A (010)-oriented surface of BeZnTe2 (space group Cm) (10.3-Å-thick slab) was studied in HISS, where its VBM depth below vacuum equals 6.00 eV.
A freestanding sheet of BaSeS (space group Cmcm) (number of layers: 2) was studied in rev-vdW-DF2, where its VBM depth below vacuum equals 4.75 eV.
Within HISS, a sheet of In2GaTeSe2 (space group Cm) (1 layer) (remark: doubtful) is found to have a VBM depth below vacuum of 6.25 eV.
Within HSE12s, a (11-20)-oriented surface of Cd5SSe3Te (space group R3m) (8.6-Å-thick slab) is found to have a VBM depth below vacuum of 6.18 eV.
The (101) surface of HfO2 (space group P42/nmc) (14.6 Å film) was studied in DFT-PBEsol, where its VBM depth below vacuum equals 6.80 eV.
A (110)-oriented surface of chalcopyrite lithium aluminum ditelluride (11.2-Å-thick slab) was studied in DFT (LDA), where its VBM depth below vacuum equals 5.88 eV.
The (100) surface of NaLiTe (space group P4/nmm) (9.0 Å film) was studied in WC, where its VBM depth below vacuum equals 4.52 eV.
Within HISS, a (100)-oriented surface of Na2PdSe2 (space group Cmc21) (3.7-Å-thick slab) is found to have a VBM depth below vacuum of 4.80 eV.